First-principles data

Ti2N2S in Cmc21, (010) surface, 11.8 Å film | optPBE-vdW | valence band maximum below the vacuum level: 6.1 eV
HgTeSe2, arsenic-on-selenium substitution in a sheet, sublattice concentration 1/24 | HSE12 | valence band maximum below the vacuum level: 6.1 eV
monoclinic LaBrI2 (001) in P21/m, #11, thickness t = 7.5 Å | r²SCAN | valence band maximum below the vacuum level: 6.8 eV
Cd3O2S in Cc, (010) surface, 5.7 Å film | PBEsol | valence band maximum below the vacuum level: 6.0 eV
Rb3OI in P63/mmc, (11-20) surface, 7.7 Å film | PBEsol | valence band maximum below the vacuum level: 2.3 eV
BaHfSe3 in Cmcm, (110) surface, 10.0 Å film | WC | valence band maximum below the vacuum level: 5.2 eV
monoclinic V2O5 in P21/c, #14, two-dimensional crystal, 2L | N12 | valence band maximum below the vacuum level: 8.8 eV
HgI2, neutral mercury vacancy in a sheet, 24 atoms/cell | r2SCAN+rVV10 (remark: doubtful) | valence band maximum below the vacuum level: 6.4 eV